DFT results

(001) orthorhombic zinc monoantimonide surface (Pbca) by r2SCAN => ionization potential (IP) 4.67 eV
(101) Bi4Ta2O11 surface (P-1) by r2SCAN => ionization potential (IP) 5.89 eV
(10-11) alpha-Zr2N2S surface by r2SCAN => ionization potential (IP) 5.32 eV
(001) Ca4Zr3O10 surface (Pbca) by r2SCAN => ionization potential (IP) 4.91 eV